Simulation summary

monoclinic thallium praseodymium promethium selenide Tl₂PrPmSe₄ (P2/m, no. 10) was studied in hybrid DFT (HSE06) (remark: 4f levels left out), where its theoretical energy gap equals 1.61 eV.
Within r²SCAN+U, orthorhombic Cr₂MnTeO₈ (Cmmm, no. 65) is found to have a theoretical energy gap of 0.30 eV.
Within hybrid DFT (HSE06), rhombohedral barium holmium oxide Ba₃Ho₄O₉ (R32, no. 155) (remark: 4f levels left out) is found to have a theoretical energy gap of 4.74 eV.
Within hybrid DFT (HSE06), orthorhombic K₃Al₂P₃O₁₂ (Pna2₁, no. 33) is found to have a theoretical energy gap of 6.29 eV.